DFT results

SrPd2PtAs in P4/nmm | r²SCAN | bulk modulus 109 GPa
MoBa2O5 in P1 | r²SCAN | bulk modulus 43 GPa
BiMnMg14 in P-6m2 | r²SCAN | bulk modulus 41 GPa
Mo5B2P in I4/mcm | r²SCAN | bulk modulus 291 GPa
ordered Ba0.5Sr1.5Ag in C2/m | r²SCAN | bulk modulus 17 GPa
Ti4CoNi in P4/mmm | r²SCAN | bulk modulus 146 GPa
NiAgTe in F-43m | r²SCAN | bulk modulus 95 GPa
Ti3SeCl7 in P3 | r2SCAN+U+rVV10 | bulk modulus 20 GPa
Cu2ZnInS4 in I-42m | r²SCAN | bulk modulus 78 GPa
Ca2GaSbSe5 in Cmc21 | r2SCAN+rVV10 | bulk modulus 49 GPa
FeYSr2O5 in Cmc21 | r2SCAN+U | bulk modulus 98 GPa
RhV2C in R3m | r²SCAN | bulk modulus 256 GPa
AlZn2Pt2PdTi3 in Amm2 | r²SCAN | bulk modulus 166 GPa
Ba3Ca2Au2 in C2/m | r²SCAN | bulk modulus 17 GPa
PtRh8 in I4/mmm | r²SCAN | bulk modulus 283 GPa
Cr3MoB4 in Imm2 | r²SCAN | bulk modulus 270 GPa